[r2SCAN+rVV10] wurtzite AlN with 16.7% Ca and 16.7% Si on the cation sublattice, (0001) film, biaxial strain ε = +3%, one quasi-random cation arrangement in an Al32Ca8Si8N48 cell: average first-shell bond length of Si = 1.788 Å